Simulation summary

With r²SCAN, we obtain for rhombohedral Cd3BeTe4 (R3m) a crystallographic density Dx of 5.545 g cm⁻³, an average distance from each atom to its closest neighbor of 2.692 Å, a lattice parameter a of 4.473 Å, a c lattice constant of 44.42 Å and a Be-site bond length averaged over the 4 nearest neighbours of 2.610 Å. Calculations on Nb8Te3Se (I4mm) with r²SCAN+D3(BJ) yield a crystallographic density Dx of 7.976 g cm⁻³, an average distance from each atom to its closest neighbor of 2.796 Å, a lattice parameter a of 4.872 Å, a c lattice constant of 21.14 Å, an average distance from Se to its 5 nearest neighbors of 2.693 Å and an average distance from Te to its 5 nearest neighbors of 2.883 Å. Calculations on rhombohedral Sn2NiBa (R-3m) with r²SCAN yield a crystallographic density Dx of 6.629 g cm⁻³, an average distance from each atom to its closest neighbor of 2.878 Å, a lattice parameter a of 4.393 Å, a c lattice constant of 19.49 Å and a Ni-site bond length averaged over the 6 nearest neighbours of 2.671 Å. With r²SCAN, we obtain for tetragonal CaSrCl4 (P4/mmm) a crystallographic density Dx of 2.784 g cm⁻³, an average distance from each atom to its closest neighbor of 2.945 Å, an average distance from Sr to its 8 nearest neighbors of 3.000 Å and an average distance from Ca to its 8 nearest neighbors of 2.933 Å. With HSE06+D3, we obtain for monoclinic As2SeSBr2 (Pm) a crystallographic density Dx of 4.366 g cm⁻³, an average distance from each atom to its closest neighbor of 2.498 Å, an average distance from Se to its 3 nearest neighbors of 2.548 Å and an average distance from S to its 3 nearest neighbors of 2.436 Å. With r²SCAN, we obtain for tetragonal LiIr2Zr (P4/mmm) a crystallographic density Dx of 13.22 g cm⁻³, an average distance from each atom to its closest neighbor of 2.728 Å, a lattice parameter a of 4.109 Å, a c lattice constant of 3.590 Å and a Li-site bond length averaged over the 12 nearest neighbours of 2.787 Å. Calculations on CaTl2Te4 (Cccm) with r²SCAN yield a crystallographic density Dx of 6.426 g cm⁻³, an average distance from each atom to its closest neighbor of 2.945 Å, a lattice parameter a of 7.321 Å, a lattice parameter b of 11.56 Å, a c lattice constant of 11.71 Å and a Tl-site bond length averaged over the 4 nearest neighbours of 2.918 Å. As measured, unstrained Li2O (CaF2 type, Fm-3m) has a density of 2.013 g/cm³. Calculations on Li2O (Fm-3m) (+1.5% uniaxial strain along [001]) with r²SCAN yield a crystallographic density Dx of 2.050 g cm⁻³, an average distance from each atom to its closest neighbor of 1.988 Å, a minimum distance from Li to its nearest neighbors of 1.988 Å, a maximum distance from Li to its first-shell neighbors of 1.988 Å and an average Poisson strain of -0.122 %. With r²SCAN, we obtain for hexagonal HgCdK2Sb2 (P-6m2) a crystallographic density Dx of 5.071 g cm⁻³, an average distance from each atom to its closest neighbor of 3.122 Å, a lattice parameter a of 4.835 Å, a c lattice constant of 10.26 Å and a K-site bond length averaged over the 12 nearest neighbours of 3.792 Å. Calculations on PtSe (P42/mmc) with r²SCAN yield a crystallographic density Dx of 10.51 g cm⁻³, an average distance from each atom to its closest neighbor of 2.440 Å, a lattice parameter a of 3.669 Å, a c lattice constant of 6.434 Å and a Se-site bond length averaged over the 4 nearest neighbours of 2.440 Å. Calculations on trigonal GaIn2AgF6 (P-3m1) with r²SCAN yield a crystallographic density Dx of 4.786 g cm⁻³, an average distance from each atom to its closest neighbor of 2.127 Å, a lattice parameter a of 5.876 Å, a c lattice constant of 6.048 Å and an In-site bond length averaged over the 9 nearest neighbours of 2.880 Å. Calculations on orthorhombic In3Co2Mn (Cmmm) with r²SCAN yield a crystallographic density Dx of 7.766 g cm⁻³, an average distance from each atom to its closest neighbor of 2.664 Å, a lattice parameter a of 5.360 Å, a lattice parameter b of 9.052 Å, a c lattice constant of 4.559 Å and an In-site bond length averaged over the 6 nearest neighbours of 2.712 Å.